Simulation summary

Compound  Space group  Case  Functional  Remark  Result  measured
HgCd$_2$S$_2$Se(11$\bar{2}$0) surface  P3m1, #156  t$_{film}$ = 4.2 Å  PBE+D3  -  calculated band gap 1.75 eV  -
ordered Ga$_{0.2}$Al$_{0.8}$P(100) surface  Imm2, #44  t$_{film}$ = 7.7 Å  DFT-LDA  -  calculated band gap 1.32 eV  -
Ba$_3$SrNb$_2$O$_9$  P$\bar{3}$m1, #164  substitutional potassium on the barium site ($\mathrm{K_{Ba}}$) (12-fold site), sublattice concentration 1/6  DFT (PBEsol)  doubtful  substitution energy 4.43 eV  -
ordered SrCaSi$_{0.5}$Ge$_{0.5}$(100) surface  Pmn2$_1$, #31  t$_{film}$ = 9.8 Å  MS2  -  ionization potential 2.89 eV  -
Sc2In2AlN5  C2/m  neutral N vacancy (next to 2 In and 4 Sc), 30-atom cell, from the pure elements  r2SCAN meta-GGA  -  defect formation energy 3.03 eV  -
B20 cobalt monosilicide  P2$_1$3, #198  neutral hydrogen in an interstitial position ($\mathrm{H_{i}}$), 32-atom supercell, Si-rich conditions  r2SCAN meta-GGA  doubtful: it includes the strain energy of another functional's geometry  defect formation energy 1.05 eV  -
arsenic trioxide (As$_2$O$_3$)  P2$_1$/c, #14  2D slab, 2L  DFT-LDA  -  ionization potential 6.01 eV  -
HfNbCN  R3m, #160  -  DFT-LDA  -  density of states within about 0.2 eV of the Fermi level 0.320 states/eV per atom; mean Fermi velocity 6.976 10⁵ m/s  -
In$_2$GaSbAs$_2$  P3m1, #156  neutral vacant gallium site ($\mathrm{Va_{Ga}}$) (next to 1 As and 3 Sb), relative to the pure elements, supercell of 48 atoms  BLYP  doubtful: it includes the strain energy of another functional's geometry  defect formation energy 1.64 eV  -
monoclinic copper(II) fluoride(001) surface  P2$_1$/c, #14  t$_{film}$ = 7.0 Å  r2SCAN meta-GGA  -  work function 7.53 eV  -
ordered Al$_{0.5}$In$_{1.5}$SbBi  Fmm2, #42  -  optB88-vdW  -  calculated band gap 0.00 eV  -
NaCl-type scandium antimonide(001) surface  -  t$_{film}$ = 11.8 Å  DFT (PBEsol)  doubtful: it includes the strain energy of another functional's geometry  surface energy 0.70 J/m²  -
CoTe2  Pnnm  (010) surface, 9.3 Å film  DFT (PBEsol)  -  surface energy 0.55 J/m²  -
Ga$_3$Nb$_3$N$_8$  P$\bar{6}$, #174  -  DFT-LDA  -  lattice constant a 8.343 Å; lattice constant c 3.267 Å; density 5.059 g/cm³; mean distance to the nearest neighbour 1.875 Å; mean distance from Ga to its 4 nearest neighbours 1.924 Å  -
nickel (Ni)  Fm$\bar{3}$m, #225  (111) facet, t$_{film}$ = 12.2 Å  DFT (PBE)  -  surface energy 1.91 J/m²  Ni (Fm-3m): mean surface energy 1.82 J/m²
alpha-tin(111) surface  Fd$\bar{3}$m, #227  H-terminated 11.3 Å slab  PW91  -  work function 4.61 eV  -
AlCl3  -  germanium dopant on an aluminum site (Ge_Al) in a sheet, doped with 25% germanium  LAK  -  ionization potential 6.49 eV  -
Zr$_4$CN$_3$(010) surface  C2/m, #12  t$_{film}$ = 8.1 Å  DFT (PBEsol)  -  mean distance to the nearest neighbour 2.181 Å; distance between the film's outermost nuclei 6.494 Å; shortest distance between two atoms 2.135 Å  -
B2 FeRh  Pm-3m  -  RPBE  doubtful: it includes the strain energy of another functional's geometry  energy of formation -0.08 eV per atom  -
NbWN2I2  Cm, no. 8  two-dimensional crystal, 1 layer thick  DFT-LDA  doubtful: the cells may differ in a second way, such as a distortion that only some of them made, so their differences needn't come from the stated change  density of states within about 0.2 eV of the Fermi level 0.417 states/eV per atom  -
CaZn$_2$Sb$_2$(10$\bar{1}$1) surface  P$\bar{3}$m1, #164  t$_{film}$ = 3.5 Å  DFT (PBE)  -  surface energy 0.37 J/m²  -
ordered LiIn$_{0.75}$Ga$_{0.25}$Se$_2$  R3m, #160  -  MACE-MPA-0+D3(BJ) (machine-learned potential)  -  volume 24.9 Å³ per atom  -
YGe$_3$(001) surface  Cmcm, #63  t$_{film}$ = 3.9 Å  PET-OMAD-S (machine-learned potential)  -  surface energy 0.98 J/m²  -
monoclinic hafnium oxide(001) surface  P2$_1$/c, #14  t$_{film}$ = 5.2 Å  DFT (PBE)  doubtful: it includes the strain energy of another functional's geometry  surface energy 1.33 J/m²  -
LuYO$_3$  P3m1, #156  substitutional calcium on the lutetium site ($\mathrm{Ca_{Lu}}$), sublattice concentration 1/6  DFT (PBEsol)  doubtful  substitution energy 4.17 eV  -
HfZrC2  R-3m  F substituting for C, 7.14% F  DFT (PBE)  -  lattice constant a 3.317 Å; lattice constant c 16.27 Å; mean distance from the doped site to its 6 nearest neighbours 2.482 Å; change in volume per atom 0.878 %  -
GaAl3P2Sb2  R3m  -  DFT (PBE)  -  energy of formation -0.27 eV per atom  -
AlGaMgO$_4$  R3m, #160  -  MS2  -  calculated band gap 3.23 eV  -
NaBiF2Br2  P4mm, no. 99  neutral sodium vacancy, biaxially strained by +2% in the (001) plane, cell of 24 atoms  HSE03  -  calculated widest gap near the Fermi level 2.170 eV; calculated gap between filled and empty levels 0.000 eV; net spin moment of the cell 0.997 μB; largest spin moment on one atom 0.167 μB  -
monoclinic InGaO3  C2/m  -  TPSS  doubtful: it includes the strain energy of another functional's geometry  energy of formation -1.78 eV per atom  -
rock-salt titanium carbide  Fm$\bar{3}$m, #225  -  DFT (PBEsol)  -  lattice constant a 4.295 Å; density 5.021 g/cm³; mean distance to the nearest neighbour 2.147 Å; shortest distance between two atoms 2.147 Å  a = 4.324 Å (powder, X-ray diffraction), density 4.93 g/cm³ (cubic, 293 K)
ordered Sn$_{0.25}$Si$_{0.25}$Ge$_{0.5}$(100) surface  Pmn2$_1$, #31  H-terminated 8.2 Å slab  DFT (PBEsol)  -  electron affinity 3.47 eV  -